{"formula": "trigonal gadolinium trihydride (GdH3)", "sg": "P-3c1", "case": "(10-10) slab, GdH3 termination above H, from the bulk band edges", "xc": "r²SCAN", "ionization potential [eV]": 2.74}
{"formula": "Y8CoIn3", "sg": "P63mc", "case": "dilute Cu solute", "xc": "r²SCAN", "remark": "it replaces Co; with a chemical potential of -0.69 eV for the replaced atom", "dissolution energy from the elemental solute [eV]": -0.48}
{"formula": "monoclinic Sr2Sb2O2Se3", "sg": "C2/m", "xc": "r²SCAN", "E_hull [meV/atom]": 0.0, "cohesive energy (E_coh) [eV/atom]": 4.11, "ρ [g cm⁻³]": 5.30, "SOC-corrected formation energy [eV/atom]": -1.670}
{"formula": "rock-salt calcia", "sg": "Fm-3m", "case": "substitutional cobalt impurity at the calcium site, in the growth that favours it most", "xc": "r²SCAN with HSE06 band edges", "E_form at the VBM (q = +3) [eV]": -1.31, "E_form at the VBM (q = +2) [eV]": -1.33, "E_form at the VBM (q = +1) [eV]": -0.80, "E_form at the VBM (q = 0) [eV]": 0.92, "E_form at the VBM (q = -1) [eV]": 4.45}
{"formula": "rhombohedral GaCdSbS", "sg": "R3m", "case": "substitutional nitrogen impurity at the sulfur site", "xc": "HSE06", "acceptor ionization energy (0/-) [eV]": 0.03, "(0/-) acceptor level below the conduction band [eV]": 0.88}
{"formula": "SrMgSi2P4", "sg": "I-4", "case": "(110) surface, ending in P over MgSi, from the bulk band edges", "xc": "HSE06", "CBM depth below vacuum [eV]": 3.85}
{"formula": "cubic TaTi7N8", "sg": "Fm-3m", "case": "(111) slab, a half-occupied layer of Ti termination above 4 N", "xc": "r²SCAN", "surface energy γ̄ (mean of top and bottom surfaces) [J/m^2]": 3.09, "directionally averaged mean tensile surface stress f [N/m]": -0.4}
{"formula": "scheelite scandium vanadate", "case": "native vanadium interstitial", "xc": "r²SCAN with HSE06 band edges", "remark": "further charges may be stable", "zero-phonon line for electron capture in charge state +5 [eV]": 2.14, "Franck–Condon shift for electron capture at charge +5 [eV]": 0.70, "average phonon energy for electron capture in charge state +5 [meV]": 30, "configuration-coordinate crossing-point barrier for electron capture by the +5 charge state [eV]": 0.75, "vertical emission energy for radiative electron capture by the +5 state [eV]": 1.44, "emission linewidth at 300 K for electron capture by the +5 charge state [eV]": 0.47}
{"formula": "triclinic CrCa2N3", "sg": "P-1", "case": "(110) slab, Ca termination above N, from the bulk band edges", "xc": "HSE06", "ionization potential [eV]": 2.48}
{"formula": "4H-silicon carbide", "sg": "P63mc", "case": "silicon-on-carbon antisite defect neighboring fluorine in an interstitial position", "xc": "HSE06", "metastable (3+/2+) triple donor level above the valence band [eV]": 1.02, "metastable (3+/2+) triple donor level below the conduction band [eV]": 2.12, "metastable (2+/+) double donor level above the valence band [eV]": 0.19, "metastable (2+/+) double donor level below the conduction band [eV]": 2.95, "metastable (+/0) donor level above the valence band [eV]": 1.90, "metastable donor ionization energy (+/0) [eV]": 1.24}
{"formula": "monoclinic sulfuric anhydride (SO3)", "sg": "P21/c", "case": "(10-1) slab, 2 O termination above S, from the bulk band edges", "xc": "HSE06", "CBM depth below vacuum [eV]": 3.05}
{"formula": "GaF3", "sg": "R-3c", "case": "Ge on Ga's site", "xc": "HSE06", "(+/-) transition level above the valence band [eV]": 6.41, "(+/-) transition level below the conduction band [eV]": 1.34}